{"compound": "m-HfO₂", "system": "Co_{Hf} defect, total magnetic moment 3 μB for q = +2 and 2 μB for q = +1, metastable configuration at q = +2", "method": "HISS", "remark": "the same atoms are lower as another defect; the spin is unsure; the host also self-traps holes; from an extrapolated curve; such barriers missed their lab check, and real ones can be far lower", "Marcus capture barrier (hole capture at charge +1) [eV]": 0.09}
{"compound": "Si-I", "system": "Nᵢ–Sb_{Si} center, spin magnetic moments of 1 and 0 μB in charge states +1 and 0, respectively", "method": "HSE06 hybrid DFT", "remark": "other motions may carry the capture; such barriers missed their lab check, and real ones can be far lower", "Marcus capture barrier (electron capture at charge +1) [eV]": 0.05}
{"compound": "wurtzite GaN", "space_group": "P63mc", "system": "In on Ga's site next to a vacancy of N, net spin 0 μB at charge +1 and 1 μB at charge 0", "method": "HSE06 hybrid DFT", "remark": "from an extrapolated curve; such barriers missed their lab check, and real ones can be far lower", "Marcus capture barrier (electron capture at charge +1) [eV]": 0.10, "Marcus capture barrier (hole capture at charge 0) [eV]": 2.11}
{"compound": "4H-SiC", "space_group": "P63mc", "system": "Cl on C's site, on the hexagonal site of C, net spin 1 μB at charge +2 and 0 μB at charge +1", "method": "r2SCAN meta-GGA", "remark": "the spin is unsure; other motions may carry the capture; such barriers missed their lab check, and real ones can be far lower", "Marcus capture barrier (electron capture at charge +2) [eV]": 0.18}
{"compound": "β-Si₃N₄", "space_group": "P6₃/m", "system": "Cd_{Si} defect, spin magnetic moments of 1 and 0 μB in charge states -1 and -2, respectively", "method": "HSE06 hybrid DFT", "remark": "such barriers missed their lab check, and real ones can be far lower", "Marcus capture barrier (hole capture at charge -2) [eV]": 0.13}